First-principles data

At the rev-vdW-DF2 level, the reaction Al(N(CH3)2)3* → Al(N(CH3)2)2* + N(CH3)2* on Al-terminated RuAl(100) precovered with 1.9 Me-amd per nm² (1.61 nm² cell, Me-amd: N,N'-dimethylacetamidinate) shows an Al-N separation at the saddle point for the dissociating bond of 3.30 Å, an absolute value of the transition-state imaginary frequency, frozen slab of 115 cm⁻¹, a transition-state net Bader charge of the adsorbate of -0.57 e and a ΔE$_{ZPE}$‡ for the forward reaction of -0.04 eV.
At the rev-vdW-DF2 level, the reaction AlH3(N(CH3)3)* → AlH3* + N(CH3)3* on Al/Ni-terminated NiAl(110) precovered with 1.2 iPr-dad per nm² (1.64 nm² cell, iPr-dad: 1,4-diisopropyl-1,4-diazabutadiene) (remark: the barrier may be too high, as the path starts above the reactants' lowest state) shows an Al-N separation at the saddle point for the dissociating bond of 3.42 Å, an absolute value of the transition-state imaginary frequency, frozen slab of 10 cm⁻¹, a transition-state net Bader charge of the adsorbate of -0.02 e and a ΔE$_{ZPE}$‡ for the forward reaction of -0.11 eV.
At the rev-vdW-DF2 level, the reaction Al(N(CH3)2)(Me-amd)* → Al(Me-amd)* + N(CH3)2* on Al/Cu-terminated θ-CuAl2(101) (Me-amd: N,N'-dimethylacetamidinate) shows an Al-N separation at the saddle point for the dissociating bond of 3.16 Å, an absolute value of the transition-state imaginary frequency, frozen slab of 139 cm⁻¹, a transition-state net Bader charge of the adsorbate of 0.17 e and a ΔE$_{ZPE}$‡ for the forward reaction of -0.05 eV.
At the rev-vdW-DF2 level, N(CH$_{3}$)$_{2}$ ligand loss, Al(N(CH$_{3}$)$_{2}$)2(C5H5)(ads) → Al(N(CH$_{3}$)$_{2}$)(C5H5)(ads) + N(CH$_{3}$)$_{2}$(ads), on the Al-terminated Ni$_{2}$Al$_{3}$(10$\bar{1}$1) surface shows an Al-N separation at the saddle point for the dissociating bond of 2.91 Å, an absolute value of the transition-state imaginary frequency, frozen slab of 174 cm⁻¹, a transition-state net Bader charge of the adsorbate of -2.52 e and a ΔE$_{ZPE}$‡ for the forward reaction of -0.07 eV.